{"formula": "Ti3W2V", "sg": "P4/mmm", "xc": "DFT (r2SCAN)", "remark": "not the ground state; doubtful", "minimum optical phonon frequency ω_min at the Γ point (imaginary modes negative) [cm^-1]": 59.78}
{"formula": "Mo₂S₂SeTe", "sg": "Cm, No. 8", "case": "under biaxial strain of +1% in the (100) plane", "xc": "r2SCAN+D3(BJ)", "a [Å]": 12.98, "b lattice parameter [Å]": 3.325, "unit-cell parameter c [Å]": 5.748, "crystal density [g cm⁻³]": 6.258, "avg. NN distance r_NN [Å]": 2.485, "minimum first-shell coordination distance d_min of S [Å]": 2.418}
{"formula": "cubic diamond (carbon)", "case": "+2.4% uniaxial deformation along [111]", "xc": "HSE06+BSE", "n at 589 nm including e–h interaction": 2.527, "experimental value": "unstrained C (diamond, Fd-3m): refractive index 2.417 (white light)"}
{"formula": "AgSbSn", "sg": "I4mm, No. 107", "xc": "PET-MAD-S 1.6 (machine-learned potential)", "formation energy [eV atom⁻¹]": 0.20}
{"formula": "titanium(IV) sulfide", "sg": "P4₂/mnm, No. 136", "case": "pressure: 6 GPa", "xc": "optB86b-vdW", "remark": "without LO-TO splitting", "highest-frequency Γ mode without LO–TO splitting [cm^-1]": 436}
{"formula": "boron monoselenide", "sg": "P3̄m1, No. 164", "case": "at the lattice parameters of BS", "xc": "r2SCAN+D3(BJ)", "avg. NN distance r_NN [Å]": 1.834, "⟨d⟩ from the Se site to its 3 NNs [Å]": 2.001}
{"formula": "InGa₅ScSb₇", "sg": "R3m, No. 160", "xc": "hybrid DFT (HSE06)", "theoretical electronic band gap [eV]": 0.67}
{"formula": "Cd₇ZnTe₈", "sg": "P3m1, No. 156", "xc": "PET-MAD-S 1.6 (machine-learned potential)", "volume [Å3/atom]": 34.4}
{"formula": "Cs₂PdF₆", "sg": "P3̄m1, No. 164", "case": "pressure: 20 GPa", "xc": "DFT (r2SCAN)", "(V − V_0)/V_0 [%]": -26.55}
{"formula": "BaAl2O4", "sg": "P6322", "case": "+1.5% uniaxial strain along [1-100]", "xc": "DFT-PBEsol", "strain energy per atom [meV/atom]": 1.079, "longitudinal stress in uniaxial tension (+) or compression (−) [GPa]": 1.555}
{"formula": "CaTlInCl₄", "sg": "Cm, No. 8", "xc": "DFT (LDA)", "remark": "doubtful: it includes the strain energy of another functional's geometry", "formation energy [eV atom⁻¹]": -1.63}
{"formula": "CaLaS₂", "sg": "P4/mmm, No. 123", "xc": "DFT (r2SCAN)", "crystal density [g cm⁻³]": 4.120, "avg. NN distance r_NN [Å]": 2.901, "a [Å]": 4.102, "unit-cell parameter c [Å]": 5.822, "⟨d⟩ from the La site to its 6 NNs [Å]": 2.904}
{"formula": "In₃AlP₂As₂", "sg": "Amm2, No. 38", "case": "ε = +1.5% along [001], all other strain components zero", "xc": "hybrid DFT (HSE06)", "avg. NN distance r_NN [Å]": 2.510, "minimum first-shell coordination distance d_min of P [Å]": 2.467, "maximum distance from P to its first-shell neighbors [Å]": 2.605}
{"formula": "Ag₂AuCoO₄", "sg": "Pm, No. 6", "case": "at the lattice parameters of Na₂AuCoO₄", "xc": "mBEEF", "largest local magnetic moment (spin contribution) [Bohr magnetons]": 1.585}
{"formula": "CdHg2SSe2", "sg": "Cmc21", "xc": "DFT (r2SCAN)", "minimum optical phonon frequency ω_min at the Γ point (imaginary modes negative) [cm^-1]": 19.90, "orientation-averaged phonon thermal conductivity at 300 K [W/(m·K)]": 0.556, "orientation-averaged phonon thermal conductivity at 300 K for isotopically pure material [W/(m·K)]": 0.557}
{"formula": "K2HfCl2Br4", "sg": "C2/m", "xc": "SevenNet-l3i5 (machine-learned potential)", "formation energy [eV atom⁻¹]": -1.81}